YWO4Br in C2/m / r2SCAN (remark: elastically unstable) / elastic constant (C11): 150 GPa / elastic constant (C12): 46.6 GPa / elastic constant (C13): 65.1 GPa / elastic constant (C22): 156 GPa / elastic constant (C23): 28.8 GPa / elastic constant (C33): 130 GPa
C22H32Na2O16 in #2 / r²SCAN+rVV10 / elastic constant (C44): 7.8 GPa / elastic constant (C55): 9.9 GPa / elastic constant (C66): 10.2 GPa / elastic constant (C14): 0.2 GPa / elastic constant (C15): -0.2 GPa / elastic constant (C16): 3.9 GPa
delafossite AgLuO2 / r2SCAN / elastic constant (C11): 191 GPa / elastic constant (C12): 62.6 GPa / elastic constant (C13): 83.8 GPa / elastic constant (C33): 296 GPa / elastic constant (C44): 10.0 GPa / elastic constant (C14): -1.1 GPa
Rh3CaGe2 in #191 / r2SCAN / elastic constant (C11): 234 GPa / elastic constant (C12): 74.5 GPa / elastic constant (C13): 116 GPa / elastic constant (C33): 318 GPa / elastic constant (C44): 84.7 GPa
La8P4S3 in #12 / r²SCAN+rVV10 / elastic constant (C11): 168 GPa / elastic constant (C12): 24.6 GPa / elastic constant (C13): 26.8 GPa / elastic constant (C22): 164 GPa / elastic constant (C23): 28.7 GPa / elastic constant (C33): 163 GPa
RhCrV4 in #65 / r2SCAN / elastic constant (C11): 285 GPa / elastic constant (C12): 75.4 GPa / elastic constant (C13): 144 GPa / elastic constant (C22): 312 GPa / elastic constant (C23): 83.3 GPa / elastic constant (C33): 291 GPa
U3ScO10 in #2 / r²SCAN+U / elastic constant (C24): 19.0 GPa / elastic constant (C25): -6.7 GPa / elastic constant (C26): -39.5 GPa / elastic constant (C34): 25.2 GPa / elastic constant (C35): 40.4 GPa / elastic constant (C36): -30.0 GPa
TaNi4Ag in F-43m / r2SCAN / elastic constant (C11): 341 GPa / elastic constant (C12): 168 GPa / elastic constant (C44): 117 GPa
Ba3SrPt2 in C2/m / r²SCAN+rVV10 / elastic constant (C44): 7.1 GPa / elastic constant (C55): 8.5 GPa / elastic constant (C66): 9.2 GPa / elastic constant (C15): 3.5 GPa / elastic constant (C25): 2.3 GPa / elastic constant (C35): 6.2 GPa
Ag2PtBa4 in #12 / r2SCAN / elastic constant (C44): 14.5 GPa / elastic constant (C55): 12.2 GPa / elastic constant (C66): 12.5 GPa / elastic constant (C15): -1.7 GPa / elastic constant (C25): 0.8 GPa / elastic constant (C35): -1.3 GPa
InIrCoHf in #216 / r2SCAN / elastic constant (C11): 253 GPa / elastic constant (C12): 147 GPa / elastic constant (C44): 105 GPa
In3Zr2Mg3 in #47 / r2SCAN / elastic constant (C11): 140 GPa / elastic constant (C12): 54.5 GPa / elastic constant (C13): 44.6 GPa / elastic constant (C22): 136 GPa / elastic constant (C23): 37.5 GPa / elastic constant (C33): 133 GPa
MnIr4Ga3 in Pmmm / r2SCAN / elastic constant (C11): 351 GPa / elastic constant (C12): 183 GPa / elastic constant (C13): 189 GPa / elastic constant (C22): 375 GPa / elastic constant (C23): 153 GPa / elastic constant (C33): 382 GPa
GaZn3Rh2Ca2 in #8 / r2SCAN / elastic constant (C11): 84.2 GPa / elastic constant (C12): 51.4 GPa / elastic constant (C13): 46.2 GPa / elastic constant (C22): 118 GPa / elastic constant (C23): 61.3 GPa / elastic constant (C33): 88.8 GPa
AlZnSr2 in #160 / r²SCAN+rVV10 / elastic constant (C11): 55.9 GPa / elastic constant (C12): 8.8 GPa / elastic constant (C13): 13.7 GPa / elastic constant (C33): 23.4 GPa / elastic constant (C44): 7.6 GPa / elastic constant (C14): 3.4 GPa
Zr2TaC2 in C2/c / r2SCAN / elastic constant (C46): 24.8 GPa